Simulation summary

monoclinic KNa₂TlBrCl₃ (space group #6) by PET-OMat-S+D3(BJ) (machine-learned potential) -> ΔHf -1.82 eV/atom
orthorhombic Cu₂HgGeSe₂Te₂ (space group #42) by vdW-DF3-opt2 -> density of electronic states g(E) within roughly 0.2 eV on either side of the Fermi level 0.107 states/eV per atom
rhombohedral gold tin antimonide Au₂SnSb (space group #166), +0.75% (112̄0) biaxial strain by r2SCAN+rVV10 -> computed energy gap 0.00 eV
orthorhombic MoC (molybdenum monocarbide) (space group #63), pressure: 4 GPa by r2SCAN-L -> cell volume per atom 11.0 A^3/atom